Ga5VTi (space group Pmc2_1), +2% biaxial strain in the (010) plane / DFT (r2SCAN) / lattice constant a: 2.776 Å / lattice constant b: 8.903 Å / lattice constant c: 9.180 Å / density: 6.549 g/cm³ / mean distance to the nearest neighbour: 2.674 Å / shortest distance from V to its first shell of neighbours: 2.657 Å